Calculated properties

Calculations on an interstitial O atom close to the interface between SiO2 and 4H-SiC(1-100) (0.1 Å into the amorphous SiO2 from interface 2, bonded to 3 Si at charge +2, bonded to 2 Si at charge -2) with DFT-r2SCAN (remark: one site in one model; includes a wider rearrangement of the stack; its rebonding leaves an atom further out short of a bond; the defect moves or rebonds away from this site; the same calculation in HSE06 missed its lab check) yield an effective Hubbard correlation energy U of the defect at charge 0 of 1.77 eV.

Calculations on Ca/Hf co-doped BaTiO3 perovskite (6 Ca replacing Ba and 6 Hf replacing Ti per 8 f.u.) (one quasi-random cell, stress-free, space group Cc) with r²SCAN+rVV10 (remark: not checked against measurements) yield an average length of the bonds to barium of 2.810 angstrom, a shortest bond distance involving barium of 2.585 angstrom, an ECN of Ba of 9.9, a largest deviation of Ba from its ideal lattice site of 0.07 angstrom, an average length of the bonds to calcium of 2.473 angstrom and a shortest bond distance involving calcium of 2.299 angstrom.

With r²SCAN ΔSCF on r²SCAN+rVV10 geometries, we obtain for a C atom (bonded to H and 2 C; one of 3 alike) of intact adsorbed pyridine on clean (111) surface of Cu2O (coverage 0.81 per nm²) (remark: its lab check passed, but had no case like this; another termination may be more stable; the surface is metastable, as it has a lower form; includes a rearrangement of the slab; less sure, as electrons probably drifted into a level that the hole pulls down) a C 1s core-level binding energy (CLBE, from the surface's pre-adsorption vacuum level, aligned to one measured peak) of 290.80 eV.

Calculations on a Ga atom (with a share of the trapped electrons; neighbours O at 1.86, 1.89 and 1.90 Å; nearest metal Ga at 2.35 Å; 1.77 Å from the defect) at an O vacancy holding one H (charge -1; as H on metal; the missing O was bonded to 3 Ga; nearest metals Ga at 1.8 Å, Ga at 1.8 Å, Ga at 1.9 Å, Zn at 3.6 Å and Ga at 3.6 Å) in amorphous oxide of Ga and Zn in the atomic ratio 5:1 with r²SCAN ΔSCF (remark: not checked against measurements; a learned potential made the glass; metals trap two of the electrons; without the cell's charged background, about 0.2 eV higher per unit of positive charge) yield a gallium 2p core-level binding energy minus its mean value in the film without defects of -0.90 eV.